[optPBE-vdW] Zn5Ag (P4/mmm, tetragonal): volume per atom = 15.9 Å^3/atom
[PBEsol] CuGaCl4 (I-4): G_H = 6.42 GPa, E_Hill = 15.22 GPa, elastic tensor component C11 = 13.00 GPa, elastic tensor component C12 = 1.12 GPa, elastic tensor component C13 = 8.44 GPa
[PBEsol] Ba2Sr2Li3AgAs4 (Imm2, orthorhombic) (remark: doubtful): static dielectric constant κ = 25.6
[rVV10] AsS5F (P1, triclinic): volume per atom = 23.2 Å^3/atom